pristine surface of amorphous InGaZnO$_4$, C atom (in CH3; bonded to 3 H, and to Ga of the surface) of reacted GaMe3 (split into C2H6Ga (on O) and CH3 (on Ga)), coverage 0.86 per nm² by r2SCAN+rVV10 (remark: one small patch, and a learned potential made the glass; other products may be lower) => interatomic distance between bonded C and H atoms 1.09 Å, bond length between adsorbate C and surface Ga 1.96 Å, vertical distance above the highest heavy atom of the adsorbate-free surface -0.5 Å
clean (0001)-oriented α-Al$_2$O$_3$ surface, C atom (bonded to 3 H and C; one of 2 alike) of intact adsorbed AlMe2(OiPr), coverage 0.73 per nm² by r2SCAN+rVV10 (remark: at best metastable, as a reacted form is lower) => interatomic distance between bonded C and H atoms 1.09 Å, bonded C–C distance 1.52 Å, vertical distance above the highest heavy atom of the adsorbate-free surface 2.9 Å
Ru(0001)-(2×2) with 0.25 ML of O in hcp sites, C atom (in C6H14NSi; bonded to 3 H and C; one of 4 alike) of reacted SiH3(NiPr2) (split into C6H14NSi (on O and Ru) and 3 × H (on Ru)), coverage 0.99 per nm² by r2SCAN+rVV10 (remark: other products may be lower) => interatomic distance between bonded C and H atoms 1.09 Å, bonded C–C distance 1.53 Å, vertical distance above the highest heavy atom of the adsorbate-free surface 3.4 Å
dried a-SiO$_2$ slab with a free OH coverage of 1.4 nm⁻² and strained Si exposed at the surface, C atom (in CHO2; bonded to H and 2 O) of reacted HCOOH (split into CHO2 (on Si) and H (on O)), coverage 0.69 per nm² by r2SCAN+rVV10 (remark: one small patch, and a learned potential made the glass; the surface is metastable, as it has a lower form; other products may be lower) => interatomic distance between bonded C and H atoms 1.10 Å, minimum C–O bond length 1.20 Å, max. C-O bond distance 1.34 Å, vertical distance above the highest heavy atom of the adsorbate-free surface 1.0 Å
half-monolayer (2×1) phase of O in triply coordinated sites on Mo(110), C atom (bonded to 2 H, O and C) of intact adsorbed EtOH, coverage 0.89 per nm² by r2SCAN+rVV10 => interatomic distance between bonded C and H atoms 1.09 Å, interatomic distance between bonded C and O atoms 1.47 Å, bonded C–C distance 1.50 Å, vertical distance above the highest heavy atom of the adsorbate-free surface 2.0 Å
uncovered (110) face of tungsten, C atom (in C2H6N; bonded to 3 H and N; one of 2 alike) of the adsorbed product of the step Hf(NMe2)4 → Hf(NMe2)3* + NMe2*, coverage 0.88 per nm² by r2SCAN+rVV10 (remark: the product may have lower forms) => interatomic distance between bonded C and H atoms 1.10 Å, interatomic distance between bonded C and N atoms 1.47 Å, vertical distance above the highest heavy atom of the adsorbate-free surface 2.8 Å
bare β-Si$_3$N$_4$ (0001) surface, C atom (bonded to 2 H, C and S) of intact adsorbed EtSH, coverage 0.67 per nm² by r2SCAN+rVV10 (remark: the surface is metastable, as it has a lower form; at best metastable, as a reacted form is lower) => interatomic distance between bonded C and H atoms 1.09 Å, bonded C–C distance 1.51 Å, interatomic distance between bonded C and S atoms 1.84 Å, vertical distance above the highest heavy atom of the adsorbate-free surface 2.1 Å
clean NiAl(110), C atom (bonded to H and C, and to Al and 2 Ni of the surface; one of 2 alike) of intact adsorbed C2H2, coverage 1.08 per nm² by r2SCAN+rVV10 => interatomic distance between bonded C and H atoms 1.09 Å, bonded C–C distance 1.39 Å, bond length between adsorbate C and surface Al 2.01 Å, shortest adsorbate–surface C–Ni distance 2.08 Å, d$_{max}$(C–Ni_surf) 2.09 Å, vertical distance above the highest heavy atom of the adsorbate-free surface 1.3 Å
bare m-HfO$_2$($\bar{1}$11) surface, C atom (in C6H16NSi; bonded to 3 H and C; one of 4 alike) of reacted SiH3(NiPr2) (split into C6H16NSi (on O) and H (on Hf)), coverage 0.76 per nm² by r2SCAN+rVV10 (remark: other products may be lower) => interatomic distance between bonded C and H atoms 1.09 Å, bonded C–C distance 1.52 Å, vertical distance above the highest heavy atom of the adsorbate-free surface 2.5 Å
diamond cubic silicon (space group Fd$\bar{3}$m), H interstitial neighboring the C interstitial, charge -1, C1 symmetry by RPBE at r2SCAN's lattice => defect bond length d_C-H from a single-k-point calculation in the 64-site supercell 1.111 Å
gaseous tris(isopropylcyclopentadienyl)lanthanum (La(iPrCp)3), C atom (bonded to H, 2 C and La; C-C 1.41 Å, C-La 2.85 Å; one of 6 alike), isolated molecule by r2SCAN+rVV10 => interatomic distance between bonded C and H atoms 1.08 Å
bare Co(0001), C atom (in CH3Al; bonded to 3 H and Al) of reacted AlMe2Cl (split into CH3Al (on Co), CH3 (on Co) and Cl (on Co)), coverage 1.19 per nm² by r2SCAN+rVV10 (remark: other products may be lower) => interatomic distance between bonded C and H atoms 1.09 Å, interatomic distance between bonded C and Al atoms 1.94 Å, vertical distance above the highest heavy atom of the adsorbate-free surface 3.9 Å